Calculated properties

1. O4PoTe (space group Pnma, #62): HSE06 with spin-orbit coupling where it matters, at 300 K conduction-band DOS effective mass from HSE06 1.80 m₀
2. bismuth scandate (BiScO3) (space group R-3, #148): r2SCAN E_f -2.50 eV per atom
3. NiCu2Al3 (space group R-3m): r2SCAN shear modulus 68 GPa, E-modulus 176 GPa
4. Pt8PSe7 (space group R3m): r2SCAN E_f -0.35 eV per atom